tBuNH2 adsorbed on α-cristobalite SiO2(101) with 2.4 OSiMe3 and 2.4 OH per nm², coverage 0.61 per nm², intact by ωB97M-V//r2SCAN+rVV10 (remark: not checked against measurements; distant slab atoms move, so it may depend on the cell's size; one of several forms of this termination) → E_ads (negative for stable adsorption) -0.75 eV
MoF4/Mo(321) by rev-vdW-DF2 (remark: this method missed its lab check; some starts fell apart, so it may be short-lived) → adsorption energy (negative values indicate binding) -5.27 eV, formation energy relative to Mo(s), HF(g) and H2(g) -4.90 eV
NEt3 adsorbed on hydroxylated monoclinic HfO2(-111), with 2.3 terminal OH and 2.3 bridging OH per nm², non-dissociative adsorption, θ = 0.76 nm⁻² by HSE06-D3//r2SCAN+rVV10 (remark: not checked against measurements) → E_ads (negative for stable adsorption) -1.17 eV
SiMe3F adsorbed on Si(100)-(2×1), with one OH and one H on each dimer, and every OH on the same side of the row, coverage 0.85 per nm², intact by rev-vdW-DF2//r2SCAN+rVV10 (remark: not checked against measurements) → E_ads (negative for stable adsorption) -0.41 eV
hexafluorobutadiene adsorbed on bare TiN(100), coverage 0.86 per nm², intact by r2SCAN+rVV10 (remark: this method missed its lab check; partly dissociated, with a bond stretched by over 18%; at best metastable, as a reacted form is lower in r2SCAN+rVV10) → E_ads (negative for stable adsorption) -2.57 eV
H2S on defective single-layer MoS2 (unsupported), with 1 in 16 S sites of the top S layer vacant, non-dissociative adsorption, θ = 0.72 nm⁻² by rev-vdW-DF2//r2SCAN+rVV10 (remark: not checked against measurements) → E_ads (negative for stable adsorption) -0.22 eV
NbCl5 on clean α-Al2O3(0001), non-dissociative adsorption, θ = 0.73 nm⁻² by RPBE-D3//r2SCAN+rVV10 (remark: not checked against measurements; at best metastable, as a reacted form is lower in r2SCAN+rVV10) → E_ads (negative for stable adsorption) -2.59 eV
RuO3 adsorbed on C-precovered Ru(0001) with 3.9 C atoms per nm², surface cell area 1.02 nm² by r2SCAN+rVV10//rev-vdW-DF2 (remark: the same calculation in rev-vdW-DF2 missed its lab check on clean surfaces; the layer rearranges into a higher form than its reference, and a lower one may exist; an adsorbed state may be short-lived; the search may have missed a lower arrangement of the layer) → adsorption energy (negative values indicate binding) -4.46 eV, E_ads − E_ads(clean surface), positive if weaker 1.14 eV